Calculated properties

ScZn2 (P63/mmc, hexagonal), magnesium substituting for zinc (6-fold site), 1/24 substitution / HISS / DOS near EF (about ±0.4 eV): 0.507 states/eV per atom